wurtzite GaN, Al-for-Ga substitution adjacent to a Ga vacancy, charge 0, spin 3/2, about Cs symmetry, nucleus: Al with 4 N at 1.87 to 1.91 Å, part of the defect, 4.7 Å from the atom with the most spin / DFT-HSE06 (remark: the isotropic part lacks core polarization) / smallest-magnitude principal value of the ²⁷Al hyperfine tensor: -6.67 MHz / aluminum-27 A-tensor principal value ranked second by magnitude: -7.69 MHz / largest-magnitude principal value of the ²⁷Al hyperfine tensor: -7.87 MHz
corundum (Al2O3), C-for-O substitution adjacent to a N-for-O substitution, charge +1, spin 1, about C1 symmetry, nucleus: Al with 5 O at 1.84 to 2.00 Å and 1 C at 2.14 Å, 2.14 Å from the atom with the most spin / DFT-HSE06 (remark: the ground state is unsure; the isotropic part lacks core polarization) / smallest-magnitude principal value of the ²⁷Al hyperfine tensor: 50.4 MHz / aluminum-27 A-tensor principal value ranked second by magnitude: 50.6 MHz / largest-magnitude principal value of the ²⁷Al hyperfine tensor: 69.9 MHz